Simulation summary

## hydroxylated m-HfO2(-111) slab with 2.3 singly coordinated and 2.3 bridge-bonded OH groups per nm² of surface, C atom (in C8H11O2Si; bonded to 3 H and O; one of 2 alike) of the adsorbed product of the step O-H* + SiPh(OMe)3 → O-SiPh(OMe)2* + MeOH, adsorbed at a surface density of 0.76 × 10¹⁴ per cm²
r2SCAN ΔSCF on r2SCAN+rVV10 geometries results
remark: not checked against measurements; the product may have lower forms
core-level C 1s binding-energy shift (relative to C bonded to 3 H and O in gaseous SiPh(OMe)3): -1.18 eV
initial-state part of the C 1s shift (relative to C bonded to 3 H and O in gaseous SiPh(OMe)3): 0.14 eV
final-state (screening) part of the C 1s shift (relative to C bonded to 3 H and O in gaseous SiPh(OMe)3): -1.32 eV

## amorphous In-Ga-Zn oxide (In:Ga:Zn = 2:3:1), In atom (bonded to 6 O; 2.60 Å from the defect) at interstitial H (charge -1; as a hydroxyl; nearest metals Ga at 2.4 Å, In at 2.6 Å, Ga at 2.6 Å, In at 3.0 Å and Zn at 3.1 Å)
LAK on r2SCAN geometries results
remark: such values missed their lab check, which had only other elements; a learned potential made the glass; metals trap two of the electrons, and in HSE06 such forms are almost never as stable as charge +1; the sign means little, as η is near 1
¹¹⁵In NQCC (C_Q): -108 MHz

## gaseous SbH2Me⁺, doublet, cation of: dihydrido(methyl)antimony
ωB97X-D3(BJ) results
Sb–H distance (center to ligand): 1.674 Å
Sb–C interatomic distance: 2.106 Å
∠C–Sb–H: 111 degrees
H–Sb–H interatomic angle: 107 degrees

## amorphous In-Ga-Zn oxide (In:Ga:Zn = 5:1:6), In atom (neighbours O at 2.13, 2.15, 2.16, 2.23, 2.30 and 2.35 Å; nearest metal Zn at 3.01 Å; 4.98 Å from the defect) at an O vacancy (charge +1; the missing O was bonded to 2 In and 2 Zn; nearest metals In at 1.7 Å, In at 2.1 Å, Zn at 2.4 Å, Zn at 2.7 Å and Zn at 2.9 Å)
r²SCAN results
remark: a learned potential made the glass; it may ionize in a larger cell; this form is never the stable one in HSE06
s-channel spin population in the atom's projector augmented-wave sphere: 0.002 electrons
p component of the local spin magnetization in the PAW sphere: 0.001 electrons
d component of the site-projected spin magnetisation (PAW sphere): 0.001 electrons

## an extra Cu atom in hydrogenated amorphous silicon carbide (SiC:H) with 42% H, charge +1, Fermi level at mid-gap, mean over cells' lowest sites
PBEsol on r2SCAN geometries results
remark: not checked against measurements; the glass is a bond-switching model
incorporation energy with respect to bulk Cu: 2.09 eV
incorporation energy relative to an isolated Cu atom: -1.99 eV

## amorphous phase of In-Ga-Zn-O with 2:2:1 cation stoichiometry, Ga atom (bonded to 4 O; 3.90 Å from the defect) at interstitial H (charge -1; as H on metal; nearest metals Ga at 1.7 Å, Zn at 1.8 Å, Zn at 2.7 Å, Ga at 3.0 Å and Ga at 3.1 Å)
r²SCAN results
remark: such values missed their lab check; a learned potential made the glass; usually not the lowest form at this charge
⁷¹Ga quadrupolar coupling constant C_Q: 30.3 MHz
electric field gradient asymmetry parameter: 0.73

## reactant complex of the gas-phase reaction HfCpCl3 + Si(OH)2(OSiH3)2 → Hf(OSi(OH)(OSiH3)2)Cl3 + CpH, singlet; second reactant: a molecular model of a geminal silanol; surface modeled: silica
ωB97X-D3(BJ) results
length of the Hf–C bond that is cleaved in the reaction: 2.46 Å
Mayer bond index of the Hf-C bond that the reaction cleaves: 1.93
length of the H–O bond that is cleaved in the reaction: 0.97 Å
Mayer bond index of the H-O bond that the reaction cleaves: 0.87
d(Hf–O) for the bond formed by the reaction: 2.29 Å
Mayer bond index of the Hf-O bond that the reaction creates: 0.38

## CH3CH2CHCH2 adsorbed on Ir(111)
optB88-vdW//rev-vdW-DF2 results
remark: the same calculation in rev-vdW-DF2 missed its lab check
adsorption energy E_ads (negative = bound): -1.41 eV
formation energy with CH4(g) and H2(g) as reference states: 2.03 eV